compound	symmetry	system	method	calculated band gap [eV]
Hf2RuAu6	C2/m	-	HSE	0.00
SrCaO₄	C2/m	-	HISS	5.33
(110) Ti₂MoSb surface	P4/mmm	7.2 Å slab	HSE	0.00
Rh3Cu	P-6m2	-	HSE12	0.00
Ba₄Zn₃CdO₄S₄	Cm	-	evGW@r²SCAN	3.95
ZrWCoSi₂	I4̄m2	-	PBEsol+DMFT	0.00
PtCu₄	I4/mmm	-	optB88-vdW	0.00
(110) Ru₃B surface	Cmcm	10.6 Å slab	HSE	0.00